DFT results

Within r2SCAN, Bi2 Mg6 N1 [Fm-3m] is found to have a D(E) averaged from about 0.2 eV below to about 0.2 eV above E_F of 0.339 states/eV per atom.
A (010) film of Ni2GaP (about 8 Å thick (on the ordered crystal's own axes), with Sb for the outermost P) was studied in LDA, where its D(E) averaged from about 0.2 eV below to about 0.2 eV above E_F equals 0.451 states/eV per atom.
Within PBEsol, the (11-20) surface plane of C2 Nb1 V2 [R-3m] (t_film = 9.0 Å) is found to have a D(E) averaged from about 0.2 eV below to about 0.2 eV above E_F of 0.708 states/eV per atom.
Within r²SCAN+rVV10, the (110) surface of Ti2NbC [C2/m] (10.3 Å film) is found to have a D(E) averaged from about 0.2 eV below to about 0.2 eV above E_F of 0.919 states/eV per atom.
Within r2SCAN, the (10-10) surface plane of Pt2 Ru1 Sc3 [P-3m1] (t_film = 3.9 Å) is found to have a D(E) averaged from about 0.2 eV below to about 0.2 eV above E_F of 0.581 states/eV per atom.
The (1 0 0) surface plane of Al1 Au2 Ca1 Ga1 [I-4m2] (t_film = 4.1 Å) was studied in r2SCAN, where its D(E) averaged from about 0.2 eV below to about 0.2 eV above E_F equals 0.895 states/eV per atom.
Within HSE06, the (11-20) surface of Ru2PtAg [R3m] (5.4 Å film) is found to have a D(E) averaged from about 0.2 eV below to about 0.2 eV above E_F of 0.704 states/eV per atom.
Within LDA, the (11-20) surface plane of Ni1 O6 Pt1 Sr2 [R-3] (t_film = 8.3 Å) is found to have a D(E) averaged from about 0.2 eV below to about 0.2 eV above E_F of 0.901 states/eV per atom.